In the lab, In1 Se1 (hexagonal layered) shows a smallest direct gap of 1.4 eV. Calculations on In1 Se1 (#58) with DFT (PBE) yield a calculated direct band gap of 1.225 eV.
With DFT (r2SCAN), we obtain for Al1 O4 Ta1 (#109) a calculated direct band gap of 3.170 eV.